Crystal & Space group & Functional & Lightness (L*) & CIELAB a* & CIELAB yellow-blue coordinate b* & CIELAB chroma C* \\
\hline
ordered Ta$_{0.5}$Nb$_{0.5}$Mo$_{7}$ & Cmmm, orthorhombic & DFT (r2SCAN) & 82 & 0.00 & 0.00 & 0.00 \\
NbMn$_{2}$Pt & P4/mmm, tetragonal & DFT (r2SCAN) & 80 & -1 & 0.00 & 1 \\
NbPt$_{5}$Al & P4/mmm, tetragonal & DFT (r2SCAN) & 81 & 0.00 & -5 & 5 \\
Y$_{4}$ZnSeS$_{2}$ & P2/m, monoclinic & DFT (r2SCAN) & 72 & 0.00 & 9 & 9 \\
Hf$_{3}$S$_{4}$ & Cmmm, orthorhombic & DFT (r2SCAN) & 83 & -4 & 28 & 29 \\
Sr$_{2}$NiP & R3m, rhombohedral & r2SCAN+rVV10 & 68 & 8 & -2 & 8 \\
Hf3Al & Pm-3m & DFT (r2SCAN) & 83 & -3 & 5 & 6 \\
YAu4GaAl2 & R-3m & DFT (r2SCAN) & 83 & 0.00 & 0.00 & 1 \\
Cu$_{3}$Al & P4/mmm, tetragonal & DFT (r2SCAN) & 87 & 6 & 25 & 25 \\
Y$_{3}$Ir$_{3}$Zn & Cmcm, orthorhombic & DFT (r2SCAN) & 76 & 1 & 3 & 4 \\
Sc$_{4}$TaIr$_{5}$ & P4/mmm, tetragonal & DFT (r2SCAN) & 74 & 6 & 12 & 14 \\
ScZrS$_{3}$ & P2$_{1}$/m, monoclinic & DFT (r2SCAN) & 53 & -3 & -13 & 14 \\
La$_{2}$Pt$_{3}$Cu & Fmmm, orthorhombic & DFT (r2SCAN) & 77 & -3 & -1 & 3 \\
SrAg$_{4}$Au$_{2}$ & Cmmm, orthorhombic & DFT (r2SCAN) & 88 & -3 & 7 & 7 \\
La6Si2Te3S & C2/m & r2SCAN+rVV10 & 61 & -1 & -3 & 3 \\
Y$_{2}$AsO & R$\bar{3}$m, rhombohedral & DFT (r2SCAN) & 61 & 4 & 0.00 & 4 \\